formula	space group	case	method	holes' conductivity mass on HSE06's bands [mₑ]
LaHSe	P63/mmc, No. 194	-	a thermal average over PBEsol's bands (fitted to HSE06's, with spin-orbit coupling)	0.594
NaH	Fm-3m	carriers: holes	a thermal average over PBEsol's bands (fitted to HSE06's)	1.425
LuHSe	P-6m2, No. 187	carriers: holes	a thermal average over PBEsol's bands (fitted to HSE06's)	0.236
NaLi2H3	Immm	carriers: holes	a thermal average over PBEsol's bands (fitted to HSE06's)	0.628
RbBiS2	R-3m, No. 166	-	a thermal average over PBEsol's bands (fitted to HSE06's, with spin-orbit coupling)	1.342
zinc-blende ZnS	F-43m	-	a thermal average over PBEsol's bands (fitted to HSE06's, with spin-orbit coupling)	0.884
chalcopyrite lithium gallium telluride	-	carriers: holes	a thermal average over PBEsol's bands (fitted to HSE06's, with spin-orbit coupling)	0.520
BeTe	F-43m	carriers: holes	a thermal average over PBEsol's bands (fitted to HSE06's, with spin-orbit coupling)	0.398